Simulation summary

NbICl3 [Immm] / r2SCAN+rVV10 / E_f: -1.36 eV per atom
Ca2LaPd9 [R-3m] / r2SCAN / E_f: -0.67 eV per atom
LiCaI3 [P21/m] / r2SCAN+rVV10 / E_f: -1.64 eV per atom
Zr2NiN [Cmcm] / r2SCAN / E_f: -1.11 eV per atom
Ag2Zn4Al [R-3m] / r2SCAN / E_f: 0.08 eV per atom
Tl3AtBr2 [Immm] / r2SCAN+rVV10 / E_f: -0.79 eV per atom
MnFePt2 [Cmmm] / r2SCAN / E_f: -0.52 eV per atom
Cs2Cd3SiAs4 [C222] / r2SCAN+rVV10 / E_f: -0.42 eV per atom